DFT results

* Y-Sc-Ru compound Y2ScRu2 (space group I4/mmm): r²SCAN magnetization M 0.00 μB/atom
* sodium lithium antimonide NaLi2Sb (space group Fm-3m): r²SCAN+rVV10 magnetization M 0.00 μB/atom
* Pd-Zn-Ga-Al compound Pd4ZnGa2Al (space group P4/mmm): PBE magnetization M 0.00 μB/atom
* tungsten aluminum boride WAlB (space group Cmcm): r²SCAN+rVV10 magnetization M 0.00 μB/atom